{"formula": "Pd diffusion along the (10-11)[1-210] symmetric tilt grain boundary in hcp Ru", "xc": "GGA-PBEsol", "remark": "the same calculation in r2SCAN missed its lab check", "segregation energy from its most stable site in bulk Ru (negative if bound) [eV]": -0.12}